formula; case; functional; remark; lowest Xe ion impact energy that can deliver the threshold recoil for any residual damage [eV]; minimum incident electron energy to transfer the threshold displacement energy (any surviving defect) [keV]
InGaAs2; recoiling In atom, CuAu-ordered zinc blende structure, bonded to 4 As, 144-atom cell at 0 K, kicked along [0.59 -0.24 1], 47° from pointing at a bonded neighbour, on a line that passes 1.1 Å from the As atom 4.7 Å ahead; r2SCAN molecular dynamics; "not checked against measurements; from the kinematics of one head-on collision with a free atom"; 12.6; 453